DFT results

We ran RPBE on 4-atom Ni cluster on the TiN(111) surface terminated with a monolayer of O substituting for the next N layer (lowest-energy structure found, unreacted with the surface) (remark: the same calculation in r2SCAN+rVV10 missed its lab check; rests on an intact structure that is metastable against reacting with the surface; an idealized termination) and found that its energy to split into adsorbed clusters of 2 and 2 atoms is 3.05 eV.
We ran rev-vdW-DF2 on a 4-atom Ir cluster on CH₃-terminated Si(111), with one CH₃ per top-layer Si atom (lowest-energy structure found, unreacted with the surface) (remark: the same calculation in r2SCAN+rVV10 missed its lab check; rests on an intact structure that is metastable against reacting with the surface) and found that its energy to split into adsorbed clusters of 2 and 2 atoms is 4.87 eV.
When Ta_4 cluster on the clean AlN(101̄0) surface (lowest-energy structure found, unreacted with the surface) is calculated with rev-vdW-DF2 (remark: the same calculation in r2SCAN+rVV10 missed its lab check; rests on an intact structure that is metastable against reacting with the surface; the flat form isn't level), the energy to split into adsorbed clusters of 2 and 2 atoms is 3.17 eV.
We ran r²SCAN+rVV10 on 4-atom W nanocluster on adsorbate-free beta-Si₃N₄(0001) (lowest-energy structure found, unreacted with the surface) (remark: this method missed its lab check; rests on an intact structure that is metastable against reacting with the surface; the surface is metastable, as it has a lower form) and found that its energy to split into adsorbed clusters of 2 and 2 atoms is -0.33 eV.
When a supported Fe_4 cluster on a single layer of WSe₂ (lowest-energy structure found, unreacted with the surface) is calculated with DFT-PBEsol (remark: the same calculation in r2SCAN+rVV10 missed its lab check; rests on an intact structure that is metastable against reacting with the surface), the energy to split into adsorbed clusters of 2 and 2 atoms is 3.21 eV.
When a 4-atom Ru cluster on monolayer MoS2 (lowest form found, unreacted with the surface) is calculated with r²SCAN+rVV10 (remark: this method missed its lab check; rests on an intact structure that is metastable against reacting with the surface), the energy to split into adsorbed clusters of 2 and 2 atoms is 2.82 eV.